DFT results

the gas-phase dissociation WOCl4(PMe3)⁺ (in loosely held pieces) → WCl4(PMe3)⁺ + O
functional: ωB97M-V//ωB97X-D3(BJ)
remark: not checked against measurements
dissociation energy at 0 K: 4.33 eV

Heusler YPd$_2$Pb (space group Fm$\bar{3}$m), r2SCAN-relaxed structure
functional: DFT-r2SCAN
remark: the lattice has imaginary phonons at 295 K in one or more functionals
ballistic conductance per area (across the (001) plane): 0.564 ×10¹⁵ S/m²
ballistic conductance per area (across the (110) plane): 0.560 ×10¹⁵ S/m²
ballistic conductance per area (across the (111) plane): 0.572 ×10¹⁵ S/m²

amorphous InGaZnO4 of low density (5.24 g/cm³), O atom (bonded to 2 In and 1 Zn; 3.99 Å from the defect) at interstitial H (charge +1; as a hydroxyl; nearest metals Ga at 2.3 Å, Zn at 2.6 Å, Zn at 2.8 Å, Ga at 3.3 Å and In at 3.5 Å)
functional: HSE06 on r2SCAN geometries
remark: such values missed their lab check; a learned potential made the glass
quadrupole coupling C_Q of ¹⁷O: 5.28 MHz

beta-Ga2O3 (space group C2/m), Hg on Ga's site, on the Ga site with 6 O neighbours at a mean 2.00 Å, net spin 1 μB at charge 0 and 0 μB at charge -1
functional: DD-r2SCAN
transition level above valence band (0/-1): 2.21 eV
transition level below conduction band (0/-1): 3.33 eV

HCOOH on mixed F/NH-terminated β-Si$_3$N$_4$(0001), 6.0 F and 6.0 NH per nm², coverage 0.67 × 10¹⁴ cm⁻², molecular state
functional: r2SCAN+rVV10
remark: not checked against measurements
adsorption energy (negative if bound): -0.57 eV

amorphous InGaZnO_x (In/Ga/Zn molar ratio 1/1/2), O atom (bonded to 4 Zn at 1.96 to 2.09 Å), pristine, quenched model 3
functional: r2SCAN with semicore states
remark: such values missed their lab check; a learned potential made the glass
quadrupole coupling C_Q of ¹⁷O: 4.56 MHz

gas-phase dissociative ionization e⁻ + IrCp(NCMe) → IrCp⁺ + MeCN + 2 e⁻, NCMe: acetonitrile
functional: ωB97M-V//ωB97X-D3(BJ)
remark: not checked against measurements
thermochemical threshold energy at 0 K: 8.08 eV

anatase (TiO$_2$), Cu-on-Ti substitution, charge -2, spin 1/2, about C2v symmetry, nucleus: O with 2 Ti at 1.86 to 1.93 Å and 1 Cu at 1.96 Å, 1.96 Å from the atom with the most spin, mean of 2 alike
functional: PBEsol on HSE06 geometries
isotropic ¹⁷O hyperfine coupling a: -44.1 MHz
axial ¹⁷O hyperfine coupling b (A∥ = a + 2b): -11.6 MHz
quadrupole coupling eQVzz/h of ¹⁷O: -2.61 MHz
net spin on the atom (in its Voronoi cell): 0.073 electrons

HfPdGa (space group P$\bar{6}$2c), r2SCAN-relaxed structure
functional: DFT-PBEsol
mean Fermi velocity: 2.54 ×10⁵ m/s

exit-channel complex of the gas-phase WBr₅ + SiH₃ → WBr₄ + SiH₃Br abstraction, triplet
functional: ωB97X-D3(BJ)
W-Br distance (bond that the reaction breaks): 2.74 Å
W-Br Mayer bond order (bond that the reaction breaks): 0.36
Si-Br distance (bond that the reaction forms): 2.26 Å
Si-Br Mayer bond order (bond that the reaction forms): 0.98

normal Si-Si bond close to the Si(001)/SiO$_2$ interface in model 3, 1.6 Å into the Si from interface 1, total charge 0, reaction: Si-Si + HF → Si-F + H-Si
functional: DFT-r2SCAN
remark: one path at one site in one model; an end point may not be fully relaxed; not checked against measurements
energy of the initial state relative to the neutral site alone and HF in the gas: -0.19 eV
energy of the transition state relative to the neutral site alone and HF in the gas: 1.60 eV
energy of the final state relative to the neutral site alone and HF in the gas: -0.44 eV

t-Hf$_{0.5}$Zr$_{0.5}$O$_2$ (110) slab in vacuum (P42/nmc, 4 cation layers), bare surfaces, symmetry constraints applied, alternating planes of hafnium and zirconium, indices for lattice parameters 3.6, 3.6 and 5.2 Å
functional: r2SCAN+rVV10
remark: not checked against measurements; keeps its phase only while its symmetry is held; the k-mesh can miss a band edge
electron affinity (from the bulk band edge, mean of both faces): 3.51 eV

gaseous AuCl(PMe3), name: chloro(trimethylphosphine)gold
functional: ωB97M-V//ωB97X-D3(BJ)
Cl 3p share of the orbital emptied by vertical ionization: 80 %
Au 5d share of the orbital emptied by vertical ionization: 17 %
root-mean-square radius of the orbital emptied by vertical ionization: 1.6 Å

amorphous InGaZnO_x (In/Ga/Zn molar ratio 1/3/6), O atom (bonded to 1 In, 1 Ga and 1 Zn; 3.62 Å from the defect) at interstitial H (charge +1; as a hydroxyl; nearest metals Zn at 2.5 Å, In at 2.5 Å, Zn at 2.8 Å, In at 2.8 Å and Zn at 2.8 Å)
functional: HSE06 on r2SCAN geometries
remark: such values missed their lab check; a learned potential made the glass
quadrupole coupling C_Q of ¹⁷O: 4.28 MHz

the gas-phase reaction In(NH2)(NMe2)2 → In(NMe2)2 + NH2
functional: ωB97M(2)//PBE0-D3(BJ)
remark: not checked against measurements
bond dissociation enthalpy at 298 K: 299.5 kJ/mol

adsorbed NH$_3$ + adsorbed O → adsorbed NH$_2$ + adsorbed OH on Si-terminated tetragonal MoSi$_2$(112)
functional: harmonic transition-state theory on rev-vdW-DF2
remark: this method missed its lab check on barriers; the surface itself rearranges; the barrier may be too low, as DFT didn't follow the whole path; a lower minimum lies just before the saddle
log10 of the forward rate constant in s⁻¹ (200 °C, per site at unit coverages): 11.0
log10 of the forward rate constant in s⁻¹ (300 °C, per site at unit coverages): 11.2
log10 of the forward rate constant in s⁻¹ (400 °C, per site at unit coverages): 11.3

the gas-phase dissociative ionization e⁻ + B(OEt)2 → B(OEt) + OEt⁺ (rearranged) + 2 e⁻
functional: CCSD(T)//ωB97X-D3(BJ)
remark: not checked against measurements
thermochemical threshold energy at 0 K: 9.86 eV

TiSi (space group Pnma), free-standing 0.55 nm diameter [001] nanowire, 8 atoms per repeat, as Ti4Si4, 300 K, current along the wire
functional: RPBE on rescaled r2SCAN geometries
remark: not checked against measurements; very sensitive to the Fermi level
ballistic conductance: 1.61 G₀
ballistic conductance per cross-sectional area: 0.515 ×10¹⁵ S/m²
ratio to the bulk's ballistic conductance per area: 2.19
ratio to the bulk's conductivity (at the same constant relaxation time): 1.51
share of the ballistic conductance in the majority spin channel: 100 %

CH$_3$C(CH$_3$)NCHCH(a) → CH$_3$CCH$_3$(a) + CHCHN(a) at the Si-terminated NiSi$_2$(111) surface
functional: r2SCAN+rVV10//rev-vdW-DF2
remark: the same calculation in rev-vdW-DF2 missed its lab check
activation barrier from the adsorbed reactant: 0.68 eV

gas-phase reaction Cu(iPr-amd) → Cu(CH3) + CH3CH(CH3)NC(CH3)NCHCH3, iPr-amd: N,N'-diisopropylacetamidinate
functional: rev-vdW-DF2//PBE0-D3(BJ)
remark: not checked against measurements
reaction enthalpy at 298 K: 106.2 kJ/mol

antipolar orthorhombic Hf$_{0.5}$Zr$_{0.5}$O$_2$ (Pbca) with 3.12 cat.% La, 3.12 cat.% Al and charge-compensating oxygen vacancies (1.56% of O sites), 0 GPa, Hf$_{15}$Zr$_{15}$LaAlO$_{63}$ quasirandom supercell, single configuration
functional: r2SCAN+rVV10
effective coordination number of La: 6.5
mean bond length of La: 2.428 Å
effective coordination number of Hf: 6.7
mean bond length of Hf: 2.126 Å
effective coordination number of Zr: 6.8
mean bond length of Zr: 2.148 Å

amorphous Al$_2$O$_3$ layer between (001)-oriented TaN electrodes with an additional 4.8 oxygen atoms per square nanometre, Al atom (bonded to 4 O at 1.85 to 1.99 Å; 1.6 Å from the defect's centre; 3.1 Å into the amorphous Al2O3 from the electrode's outer plane) at an O vacancy (2.0 Å into the amorphous Al2O3 from the electrode's outer plane) in a stack
functional: LAK ΔSCF on r2SCAN geometries
remark: atoms' shifts narrowly missed their lab check; one small model of the interface; the stack has a lower, rebuilt form; a lower structure may be missing; the oxide's binding energies are probably too high
core-level Al 2p binding energy (from the Fermi level, calibrated to one measured line): 73.98 eV

monoclinic HfO$_2$, interstitial Ir, total magnetic moment 1 μB for q = 0 and 0 μB for q = -1, metastable configuration at q = 0
functional: DFT-r2SCAN
remark: one charge is never the lowest (negative U); such energies were too low in their lab check
vertical emission energy if radiative (electron capture at charge 0): 0.96 eV
vertical photoionization energy (electron release from charge -1): 3.00 eV

Si(nPr)(OMe)3 adsorbed on amorphous SiO2 with 2.1 OSiMe3 and 2.1 OH per nm², coverage 0.69 per nm², intact
functional: HSE06-D3//r2SCAN+rVV10
remark: not checked against measurements; one small patch, and a learned potential made the glass; the surface is metastable, as it has a lower form
adsorption energy (negative if bound): -0.86 eV